DFT results

Crystal, Symmetry, Case, Method, Result
rhombohedral Ag2HfCl6, No. 148, -, rev-vdW-DF2, Debye temperature from elastic constants 147.0 K
Li4Zn5, I4/mmm, -, DFT (PBEsol), D(E) averaged from about 0.2 eV below to about 0.2 eV above EF 0.276 states/eV per atom
tetragonal ordered Si0.5Ge0.5S2, No. 82, "-3% biaxial strain in the (100) plane, other dimensions held", MS1, effective mass of electrons 0.85 m_0
tetragonal GeCO4, No. 82, -, vdW-DF-cx, effective mass of electrons 0.85 m_0
orthorhombic BaPb3O4, No. 65, -, vdW-DF2, formation energy -1.7 eV per atom
orthorhombic CoNiZrSi2, No. 22, -, r2SCAN+rVV10, computed band gap Eg 0.0 eV
rhombohedral Sb4S3, No. 166, -0.5% biaxial strain in the (0001) plane, r2SCAN+D3(BJ), D(E) averaged from about 0.4 eV below to about 0.4 eV above EF 0.095 states/eV per atom; total energy per atom referenced to zero strain 0.349 meV atom⁻¹; average in-plane stress (tensile positive) -0.465 GPa
HfZr2Se6, P-31c, -, r2SCAN+D3(BJ), computed band gap Eg 0.7 eV
monoclinic CaSnSb2O8, No. 12, -, SCAN, hole effective mass (harmonic mean over directions) 1.660 m_0
tetragonal SrNiO2, No. 123, -, DFT (PBEsol), bulk elastic modulus 130 GPa
rhombohedral InGaAl2Sb4, No. 160, -, AM05, volume 31 A^3/atom
trigonal Sn2ZnCdTe4, No. 156, +2% biaxial strain in the (0001) plane, r2SCAN+rVV10, total energy per atom referenced to zero strain 5.118 meV atom⁻¹; average in-plane stress (tensile positive) 1.205 GPa